Calculated properties

Formula  Space group  Case  Theory  Remark  Result
RuSi  Pm-3m  solute Al atoms, rich limits set by the pure elements or spontaneous vacancies, ignoring other compounds  DFT (r2SCAN)  this method missed its lab check; may not be converged with the cell's size; this route is in doubt  Q (V_Ru mechanism, equilibrium, Ru-rich, from the most stable site) 7.88 eV; activation energy for Ru-vacancy-mediated diffusion at equilibrium under Si-rich conditions, referenced to the most stable site 7.07 eV
wurtzite AlN  P63mc  Ca on Al's site next to Zr on Al's site, charge -1, spin 1/2, about Cs symmetry, nucleus: Ca with 4 N at 2.19 to 2.26 Å, part of the defect, 3.23 Å from the atom with the most spin  r²SCAN on HSE06 geometries  the isotropic part lacks core polarization  isotropic ⁴³Ca hyperfine coupling a 1.37 MHz; anisotropic ⁴³Ca hyperfine constant b (A∥ = a + 2b) -0.69 MHz
reaction Rh(CH2CHCHCH2)(Cp)* + O* → Rh(CH2CHCHCH)(Cp)* + OH* on Rh(100)  -  -  optB88-vdW//rev-vdW-DF2  the same calculation in rev-vdW-DF2 missed its lab check; an adsorbate's ring lies on the surface, and has nearly left its metal  activation energy relative to the separately adsorbed reactants 1.30 eV
monoclinic HfO2 of space group P21/c doped with Y at a 3.12% cation-site fraction and H at a 1.56% anion-site fraction  -  stress-free, one quasi-random Hf31YO63H cell  DFT (r2SCAN)  not checked against measurements  energy difference from the polar Pca2_1 phase, E − E(Pca2_1) -58.0 meV per formula unit
gas-phase activation of CH3OH by Ir(Me-amd)(CO)2 to give the oxidative addition product IrH(Me-amd)(CH3O)(CO)2  -  Me-amd: N,N'-dimethylacetamidinate  ωB97M-V//ωB97X-D3(BJ)  -  Eckart transmission coefficient for the highest-energy transition state at 100 °C 4.3; Eckart transmission coefficient for the highest-energy transition state at 200 °C 2.3; Eckart transmission coefficient for the highest-energy transition state at 300 °C 1.7; Eckart transmission coefficient for the highest-energy transition state at 400 °C 1.5
diamond-cubic Ge  Fd-3m  substitutional aluminum neighboring substitutional carbon, at the measured lattice, charge -1, C3v symmetry, atom: the defect's C, with 1 Al and 3 Ge as neighbours  DFT (r2SCAN)  -  largest wavenumber from the one-atom partial Hessian (rest of the lattice frozen) 545 cm⁻¹; Einstein wavenumber along the intermediate principal axis (all other atoms fixed) 495 cm⁻¹; ν̃_E (softest axis, all other atoms fixed) 494 cm⁻¹
shorted Hf0.5Zr0.5O2-based FeCAP (Pca21 phase, (111) orientation) with Ir(111) electrodes  -  6 cation planes thick, ordered alloy, fcc Ir strained to fit the film, abrupt single-domain model, polarization counted from cubic fluorite, polarized from bottom to top, with one O vacancy just above cation plane 1 from the bottom (by its place in the cubic fluorite), on a site that is threefold in the bulk, one per 45 Å², neutral cell, planes counted from the interface that the polarization points away from  r²SCAN+rVV10  not checked against measurements  DOS(EF) of cation plane 1 0.067 per eV per cation; DOS(EF) of cation plane 2 0.0033 per eV per cation; DOS(EF) of cation plane 3 0.00018 per eV per cation; DOS(EF) of cation plane 4 0.00019 per eV per cation; DOS(EF) of cation plane 5 0.0035 per eV per cation; DOS(EF) of cation plane 6 0.064 per eV per cation
diamond cubic Si  Fd-3m  Se on Si's site next to interstitial F, net spin 0 μB at charge +1 and 1 μB at charge 0  HISS  it has rearranged away from the named sites; such values missed their lab check  Franck–Condon relaxation energy in charge state +1 after a vertical transition from charge state 0 0.02 eV; Huang–Rhys factor S for relaxation in charge state +1 from the geometry of charge state 0 0.84; effective phonon energy at charge +1, +1/0 configuration coordinate 21 meV; Franck–Condon relaxation energy in charge state 0 after a vertical transition from charge state +1 0.02 eV; Huang–Rhys factor S for relaxation in charge state 0 from the geometry of charge state +1 0.80; effective phonon energy at charge 0, +1/0 configuration coordinate 20 meV
non-crystalline Ga-Zn oxide of metal composition Ga:Zn = 2:1  -  Zn atom (bonded to 4 O; to 3 O without the defect; 3.99 Å from the defect) at an O vacancy with one H 4.1 Å away (charge -1; as H on metal; the missing O was bonded to 2 Ga and 1 Zn; the metals nearest to the vacant site are Zn at 1.3 Å, Ga at 1.4 Å, Ga at 2.5 Å, Ga at 3.3 Å and Ga at 3.7 Å)  DFT (r2SCAN)  such values missed their lab check; a learned potential made the glass; metals trap two of the electrons; includes a lasting rearrangement of the glass  nuclear quadrupole coupling constant C_Q of ⁶⁷Zn 51.7 MHz; EFG asymmetry parameter η 0.21
8-cation-layer CeO2(110) slab (fluorite, Fm-3m) in vacuum  -  with 2 HCl taken up on each face per 42 Å² cell  LDA on r²SCAN+rVV10 geometries  not checked against measurements; sensitive to the arrangement of H  vacuum-level difference ΔE_vac between the two sides (absolute value) 0.20 eV
glassy La2Si2O7  -  reaction La-O + NH3 → La-NH2 + H-O of one molecule with one La-O bond, at one 2.36 Å bond picked for a low transition state, with the attacked La bonded to 7 O, and the leaving O to 3 La at angles of 109° and 110° to the bond  rev-vdW-DF2 on r²SCAN+rVV10 geometries  not checked against measurements; a learned potential made the glass; other bonds change too; the search is unsure in glasses with a metal  initial-state energy (molecule next to the bond) referenced to the free gas and the bare glass 0.14 eV
aqueous conversion of [In(CN)(H2O)5]²⁺ (octahedral, singlet, ligand bound by 1 C) to [In(CN)(H2O)6]²⁺ (pentagonal bipyramidal, singlet, ligand bound by 1 C)  -  balanced by liquid water; ligand, in any protonation state: cyanide  ωB97M-V/SMD//B3LYP-D4 with no outer waters  not checked against measurements  Gibbs energy change under standard-state conditions at 25 °C 16.9 kJ mol⁻¹
the reaction Mo(NH3)(PF3)4* → Mo(NH2)(PF3)4* + H* on Mo/N-terminated β-Mo2N(001)  -  -  r²SCAN+rVV10//rev-vdW-DF2  this method puts whole depositions too far uphill  reaction energy E_rxn, non-interacting separate adsorbates -1.93 eV
gas-phase silylation Ni(dmap)2 + Si2H6 → Ni(SiH3)(dmap) + SiH3OCH(CH2N(CH3)2)(CH3)  -  dmap: 1-dimethylamino-2-propoxide  PBE0-D3(BJ)//ωB97X-D3(BJ)  not checked against measurements; spin-contaminated  enthalpy of the singlet transition state relative to the separated reactants at 298 K 52.3 kJ mol⁻¹
Si0.5Ge0.5(100)-(2×1), with one H on each dimer atom  -  etch step (*Si)2SiH2 → the surface without it + SiH2(g) (SiH2 leaving; once the site has reacted with 1 H2), at the Si that starts bonded to H at 1.49, H at 1.49, Si at 2.35 and Si at 2.35 Å, whose 2.35 Å bond breaks, 1.22 nm² cell  RPBE//r²SCAN+rVV10  r2SCAN+rVV10 missed its lab check on desorption; one random arrangement of the alloy  reaction energy ΔE with the products at infinite separation 3.82 eV
polar orthorhombic (Pca21) Hf0.5Zr0.5O2 with Zn on 3.12% of the cation sites and compensating vacancies on 1.56% of the O sites  -  (111) film at 0% biaxial strain, one quasi-random Zr16Hf15ZnO63 cell, uniform polarization reversal with the polar and spacer layers swapping roles  DFT-PBEsol  not checked against measurements  activation barrier for ferroelectric switching 52.9 meV per formula unit; E_reversed − E_initial (dopants fixed in place) 18.1 meV per formula unit; Ps = ΔP/2 along the c axis 50.6 μC/cm2
rutile GeO2  P42/mnm  interstitial Ag  r²SCAN with HSE06 band edges  a lower state may be missing  ZPL energy for electron capture by the +2 charge state 2.04 eV; lattice relaxation energy for electron capture by the +2 charge state 1.27 eV; mean phonon energy ħω for electron capture at q = +2 64 meV; classical activation energy for non-radiative electron capture by a centre of charge +2 0.12 eV; PL FWHM (300 K, electron capture, initial charge +2) 0.73 eV
Ge-Si bond breaking by H2O, with assistance from NH3, in the water-solvated GeH(OH)2-SiH3 cluster model of SiGe  -  3 further explicit waters, etchant at 1 mol/L, associative path  ωB97M-V/C-PCM//B3LYP-D4  this method missed its lab check; the change with temperature is unreliable; ωB97M-V's barriers for Ge and SiGe are far above those from measured etch rates  log₁₀(k_TST/s⁻¹) per bond (80 °C, [etchant] = 1 M) -6.5
ordered Mg0.5Zn0.5O  Pmc21  phosphorus atom occupying a magnesium lattice site, an ordered alloy  r²SCAN with HSE06 band edges  an unsure finite-size correction  zero-phonon line for hole capture in charge state +1 3.02 eV; dFC (hole capture, initial charge state +1) 2.40 eV; average phonon energy ⟨ħω⟩ for hole trapping at a defect of charge +1 37 meV; HR factor S, lower limit (h⁺ capture, charge state +1) 65.4; classical nonradiative hole-trapping barrier (defect charge +1 before capture) 0.04 eV
C  Fd-3m  90° Shockley partial dislocation with an C interstitial, Burgers vector 1/6⟨112⟩, line along ⟨110⟩, glide plane (111), core structure: glide set, with the double-period reconstruction, one defect per 10.1 Å of line  HSE06 on r²SCAN geometries  not checked against measurements  most stable charge state at the dislocation core with the Fermi level at mid-gap 0.00 e; most stable charge state in the bulk with the Fermi level at mid-gap 0.00 e; charge transition level ε(+1/0) at the dislocation core, relative to the bulk VBM 1.37 eV; charge transition level ε(0/-1) at the dislocation core, relative to the bulk VBM 3.31 eV; charge transition level ε(-1/-2) at the dislocation core, relative to the bulk VBM 4.53 eV; charge transition level ε(+1/0) in the bulk, relative to the VBM 1.13 eV
cubic Y2O3  -  tin atom occupying an yttrium lattice site, charge 0, spin 1/2, on the Y site with 6 O at a mean 2.28 Å, about S6 symmetry, nucleus: Y with 6 O at 2.28 to 2.29 Å, 5.3 Å from the atom with the most spin, mean of 6 alike  r²SCAN on HSE06 geometries  this charge is never the stable one; the isotropic part lacks core polarization  ⁸⁹Y isotropic hyperfine coupling constant -2.32 MHz; axial component b of the ⁸⁹Y hyperfine tensor (where A∥ = a + 2b) -0.06 MHz
OsAl  Pm-3m  Zr migration by the vacancy mechanism, starting from Zr on Os's site and a vacancy of Os, whose lowest pair has Zr moved to Al's site, rich limits set by the pure elements or spontaneous vacancies, ignoring other compounds  RPBE on r²SCAN geometries  the same calculation in r2SCAN missed its lab check; an upper bound; diffusion in real samples may be far faster  diffusion activation energy at the equilibrium vacancy concentration under Os-rich conditions 3.93 eV; diffusion activation energy at the equilibrium vacancy concentration under Al-rich conditions 3.21 eV
alpha-Al2O3  R-3c  carbon atom occupying an aluminum lattice site neighboring a gallium atom occupying an aluminum lattice site, charge 0, spin 1/2, about C1 symmetry, nucleus: Al with 6 O at 1.75 to 2.17 Å, 3.15 Å from the atom with the most spin, mean of 2 alike  r²SCAN on HSE06 geometries  this charge is never the stable one; the isotropic part lacks core polarization  ²⁷Al Fermi contact coupling A_iso 15.3 MHz; b(²⁷Al) = (A∥ − A_iso)/2 1.41 MHz
Zr impurity at the fcc-Cu Σ13(431)[-111] STGB  -  substituting for Cu 1.6 Å from the boundary plane, one solute atom per 0.98 nm²  DFT (r2SCAN)  this method missed its lab check  solute segregation energy, referenced to a substitutional site in bulk Cu (negative values favour segregation) -1.14 eV